DFT results

Calculations on As2CSi (Pmn21) with HSE06+D3(BJ) (remark: doubtful: it includes the strain energy of another functional's geometry) yield a ΔHf of 0.6 eV/atom.

With HSE, we obtain for Au2Nb3V (P1) a volume per atom of 17 Å³/atom.

With HSE, we obtain for Pb3S4Sn (Cmmm) (on the lattice of Pb3SnSe4) a calculated band gap of 0.8 eV.

With r²SCAN, we obtain for Pb2STe (R3m) (-0.5% biaxial strain in the (0001) plane) an effective mass of electrons of 0.16 m_0.